Simulation summary

| Crystal | Symmetry | Theory | Volume [Å³ per atom] |
|---|---|---|---|
| SbTe2 | P-3m1 | r2SCAN+rVV10 | 32 |